Simulation summary

crystal	space group	method	result
GeSe2	P42/nmc	r2SCAN+rVV10	bulk modulus K 25 GPa
Sb2Po3	C2/m	r2SCAN+D4	V/N 35.3 Å3/atom